According to RPBE, an isolated Mo adatom on Co(0001) whose top layer contains Sn at a fraction of 1/4 (remark: not checked against measurements; the adatom is metastable, as it's lower once it enters or rearranges the surface; the added element's arrangement is assumed) has a hopping diffusion barrier in the easiest direction of 0.784 eV and a barrier for exchange with a surface atom of 1.285 eV.
At the GGA-PBEsol level, one adsorbed O atom on an Cu(100) substrate (remark: the same calculation in r2SCAN+rVV10 missed its lab check on barriers) shows a hopping diffusion barrier in the easiest direction of 0.831 eV.